Within DFT (PBEsol), Cu₂GeS₃ (010) (space group Imm2) (11.0 Å film) (remark: doubtful) is found to have an electron work function of 4.76 eV.